DFT results

| formula | symmetry | case | method | mean density of states in a window of roughly ±0.4 eV centred on EF [states/eV per atom] |
|---|---|---|---|---|
| HfTi2N3 | Immm | phosphorus replacing nitrogen (P_N) (site 2 of 2), doped with 16.7% phosphorus | DFT-PBEsol | 0.423 |